DFT results

[r2SCAN+rVV10] bare α-Al2O3(1-102), etch step CH2F2(g) → CH2F (on 1 Al and 1 O) + F (on 1 Al) (CH2F2 breaking its C-F bond), 1.22 nm² cell: zero-point correction to the activation barrier (from the adsorbed state) = -0.07 eV, zero-point correction to the transition-state energy (relative to the separated reactants) = -0.02 eV, zero-point correction to the adsorption energy before reaction = 0.05 eV, zero-point correction to the reaction energy (from the separated reactants to the product) = 0.03 eV
[DD-PBE0 on HSE06 geometries] ZnO, pair made of a substitutional gallium impurity at the zinc site and a substitutional copper impurity at the zinc site, charge +1, spin 1/2, about C1 symmetry, nucleus: O with 1 Cu at 1.92 Å and 3 Zn at 1.96 to 2.00 Å, 1.92 Å from the atom with the most spin: isotropic ¹⁷O hyperfine coupling a = -12.5 MHz, axial ¹⁷O hyperfine coupling b (A∥ = a + 2b) = -9.69 MHz, quadrupole coupling eQVzz/h of ¹⁷O = -0.87 MHz, net spin on the atom (in its Voronoi cell) = 0.052 electrons
[HSE06 ΔSCF] amorphous ZrO2 film on amorphous Al2O3, Al atom (bonded to 3 O at 1.86 to 1.90 Å and 1 Zr at 3.03 Å; 1.7 Å from the defect's centre; 1.7 Å into the amorphous Al2O3 from the interface) at an O vacancy (charge -1; spin moment 1 μB; 0.1 Å into the amorphous Al2O3 from the interface) in a stack (remark: atoms' shifts narrowly missed their lab check; one small model of the interface; the mean of any spin-split line; the frozen core made Al's shifts 12% off in test molecules): core-level Al 2p binding-energy shift (relative to the mean line inside the amorphous Al2O3 without the defect) = -1.47 eV
[r2SCAN+rVV10] MFM capacitor at V = 0 (film: Pca21 ZrO2 (001), both electrodes: TiN (111) with Ti termination), 8 cation planes thick, rock-salt TiN strained to fit the film, abrupt single-domain model, polarization counted from cubic fluorite, with 1/2 O added for each outermost cation at its top interface, polarized toward the top interface, planes counted from the interface that the polarization points away from (remark: not checked against measurements): density of states at the Fermi level in cation plane 1 = 0.25 per eV per cation, density of states at the Fermi level in cation plane 2 = 0.019 per eV per cation, density of states at the Fermi level in cation plane 3 = 0.0023 per eV per cation, density of states at the Fermi level in cation plane 4 = 0.00062 per eV per cation, density of states at the Fermi level in cation plane 5 = 0.0025 per eV per cation, density of states at the Fermi level in cation plane 6 = 0.030 per eV per cation
[harmonic transition-state theory on optB88-vdW//rev-vdW-DF2] SiH3CH3_ad → CH3_ad + SiH3_ad on Cl-precovered CoSi2(111) (Si-term., 9.9 Cl_ad/nm²), 1.12 nm² cell (remark: the same calculation in rev-vdW-DF2 missed its lab check on clean surfaces' barriers; the layer has a lower arrangement that the search missed; the surface itself rearranges; may include a further rebuilding of the surface; no saddle, and the path may rise further): log10 of the reaction probability per collision from the gas (300 °C, if the layer doesn't block it) = -27.0
[BEEF-vdW on rev-vdW-DF2 geometries] bare (100)-oriented copper surface, ordered monolayer of the thiol C6H5F9S (R-SH → RS* + ½ H2, R = 1H,1H,2H,2H-perfluorohexyl), 2.25 molecules per nm², 1 per cell (remark: not checked against measurements; without the metal adatoms that real thiolates bind): reaction energy per molecule (from the uncoated surface and the gas, negative if favourable) = -1.52 eV
[RPBE on rescaled r2SCAN geometries] Ta2N in P-31m, Br trapped at a vacancy of N, the lowest of the inequivalent N sites, Br next to 6 Ta and 3 N (remark: not checked against measurements; the lowest interstitial has a host atom off its site, which may take a high barrier to reach; in the undisturbed crystal it would dissolve less, bind to vacancies more strongly and perhaps move faster; the small cell strains the interstitial, raising its energy): binding energy of interstitial Br to the vacancy (positive if they attract, without zero-point energy) = 2.20 eV, binding energy of interstitial Br to the vacancy (positive if they attract, with zero-point energy from r2SCAN) = 2.19 eV
[HSE] Ge(001)–HfO2 interface, Ge atom (bonded to 3 Ge at 2.50 to 2.54 Å; 0.0 Å from the defect's centre; 0.2 Å into the Ge from the interface) at a Ge dangling bond (backed by three Ge) (charge -1; 0.2 Å into the Ge from the interface) in a stack (remark: one small model of the interface; includes a wider rearrangement of the stack): intrinsic-atomic-orbital (IAO) charge of Ge (ground state) = -0.04 e
[LAK on r2SCAN geometries] non-crystalline InGaZnO4 formed by cooling at 3 kelvin per picosecond, Ga atom (bonded to 4 O at 1.82 to 1.88 Å) (the lower in coupling of 2 such), defect-free, quenched sample 6 (remark: such values missed their lab check; a learned potential made the glass; the sign means little, as η is near 1): quadrupole coupling C_Q of ⁷¹Ga = 10.5 MHz
[rev-vdW-DF2] reaction Hf(N(CH3)2)2(NH2)(Cp)* → Hf(N(CH3)2)2(Cp)* + NH2* on Hf/N-terminated HfN(100): Hf-N distance in the transition state (breaking bond) = 3.23 Å, magnitude of the transition state's imaginary frequency (rigid slab) = 135 cm-1, net Bader charge on the adsorbate in the transition state = -0.88 e, zero-point correction to the forward barrier = -0.04 eV
[RPBE//rev-vdW-DF2] MoF5 on Si-terminated Mo3Si(110) with 17.7 Mo atoms per nm² preadsorbed, 1.35 nm² cell (remark: the same calculation in rev-vdW-DF2 missed its lab check on clean surfaces; an adsorbed state may be short-lived; it may split as it lands): adsorption energy (negative if bound) = -4.39 eV
[PBEsol + non-self-consistent spin-orbit coupling on rescaled r2SCAN geometries] NbAs in I41md, free-standing 0.69 nm thick (100) film, 4 atomic layers, with 2.4 Cl atoms/nm² adsorbed in an ordered layer on the top face, 300 K, current along [001] (remark: not checked against measurements; a slightly lower magnetic state may exist): ballistic conductance per width (Fermi level shifted by -0.2 eV) = 0.884 G₀/nm, ballistic conductance per width (Fermi level shifted by -0.1 eV) = 1.35 G₀/nm, ballistic conductance per width (Fermi level shifted by +0.1 eV) = 1.75 G₀/nm, ballistic conductance per width (Fermi level shifted by +0.2 eV) = 1.59 G₀/nm
[optB88-vdW//rev-vdW-DF2] Rh(CH2CHCH2)(CO)2 adsorbed on Rh(111) with a precoverage of 2.0 CH2CHCH2 nm⁻², 1.01 nm² cell (remark: the same calculation in rev-vdW-DF2 missed its lab check on clean surfaces): adsorption energy (negative if bound) = -3.24 eV, change in adsorption energy from the clean surface (positive if weaker) = 0.01 eV
[r²SCAN] gallium dangling bond bonded to three N with Mg substituted for the gallium atom, near the interface of Si3N4 on the polar faces of GaN, 0.6 Å into the GaN from interface 1, the Ga face, (0001), of GaN against Si3N4 (remark: one site in one model; shallow levels aren't counted): stable charge across the gap of GaN = 0.00 e
[r²SCAN] HfB2 in P6/mmm, hexagonal, osmium diffusing interstitially (remark: not checked against measurements): migration barrier (within the (001) plane) = 3.62 eV, upper bound on the migration barrier (in all three dimensions) = 4.26 eV, energy of the true interstitial above the lowest form, where it takes a host atom's site = 3.04 eV, migration barrier as a true interstitial, never resting on a host atom's site = 0.58 eV
[LAK ΔSCF on r2SCAN geometries] a-InGaZnO (In:Ga:Zn = 3:1:2), O atom (of those within 4 Å) whose 1s level changes most at an O vacancy (charge +2) (remark: not checked against measurements; a learned potential made the glass; without the cell's charged background, about 0.2 eV higher per unit of positive charge; some sites aren't minima in HSE06; some sites include a lasting rearrangement of the glass): core-level O 1s binding-energy shift (relative to its element's mean in the defect-free film, mean over 29 sites) = 0.44 eV, core-level O 1s binding-energy shift (relative to its element's mean in the defect-free film, lowest of 29 sites) = -0.46 eV, core-level O 1s binding-energy shift (relative to its element's mean in the defect-free film, highest of 29 sites) = 1.23 eV, core-level O 1s binding-energy shift (relative to its element's mean in the defect-free film, mean over the 6 sites where it's bonded to 2 In, 1 Ga and 1 Zn) = 0.58 eV, core-level O 1s binding-energy shift (relative to its element's mean in the defect-free film, mean over the 5 sites where it's bonded to 2 In and 2 Zn) = 0.50 eV